Calculated properties

Hf₃ZrSn₄Te₁₆, sheet by r²SCAN (remark: doubtful: it includes the strain energy of another functional's geometry) -> mixing enthalpy ΔH_mix with respect to ZrSnTe₄ and HfSnTe₄ in the same 2D structure -0.039 meV per atom